Computed values

Task: estimate the r2SCAN result for AuTi<sub>3</sub> in Cmcm, no. 63.
Answer: density of electronic states g(E) within roughly 0.2 eV on either side of the Fermi level 0.884 states/eV per atom